Calculated properties

When the complex formed by substitutional C on the O site and substitutional Si on the Al site in α-Al₂O₃ (charge +1, spin 1, about C1 symmetry, nucleus: Al with 5 O at 1.83 to 2.03 Å and 1 C at 2.14 Å, 2.14 Å from the atom with the most spin) is calculated with HSE06 (remark: the isotropic part lacks core polarization), the ²⁷Al principal hyperfine constant Aii (smallest in magnitude) is 12.3 MHz, the principal ²⁷Al hyperfine coupling of second-largest magnitude is 12.5 MHz and the ²⁷Al principal hyperfine constant Aii (largest in magnitude) is 24.6 MHz.